Calculated properties

CaMgNi4 in F-43m, (211) surface by r²SCAN → surface energy σ 1.58 J/m^2
Sn2SrZn2 in #11 by r²SCAN, for the best-conducting or the mean polarisation (remark: above a zero of ε1 at 1.57 eV that is too damped to count) → lowest plasmon excitation energy (polarization-averaged or polarized along the best-conducting direction) 12.18 eV
As2STe2 in #166 by G0W0 from r²SCAN → one-shot GW gap Eg to which the spectrum is adjusted 0.93 eV, calculated Eg^G₀W₀ 0.93 eV
RhScSi2 in #62 by r²SCAN → electron–phonon coupling constant times mean square phonon energy (r2SCAN, including any spin–orbit correction) 188 meV², Allen-Dynes logarithmic average frequency ωln (r2SCAN, any SOC correction included) 24.7 meV, clean-limit depairing current density 0.00 MA/cm²
Ca6HfO8 in #225 by r²SCAN+rVV10 → mean atomic volume 14.3 A^3/atom
Cu4Gd3O2P4 in #139 by Boltzmann equation in r²SCAN+U → coherence fraction κC/κL at 300 K (r2SCAN+U, BTE) 3.32 %, average frequency-normalised phonon broadening at 300 K from r2SCAN+U Boltzmann transport calculations 2.62 %
LaMo2O6 in #4 by r²SCAN+U (remark: without LO-TO splitting) → top zone-centre optical mode 721 cm-1
AgGaMg2Te4 in #121 by r²SCAN+rVV10 → low-frequency dielectric constant 8.9
Li5Sn2 in #166, (0001) face by r²SCAN+rVV10 → work function φ 2.55 eV
double perovskite Ba2O6SbY by HSE06 → calculated min. direct gap 5.69 eV
SrNiAl4 in Cmcm by PBEsol → resistivity of a square wire of width 8 nm at 300 K 19.5 μΩ·cm
ZrTi2 in P6/mmm, (11-20) surface by r²SCAN → work function φ 4.15 eV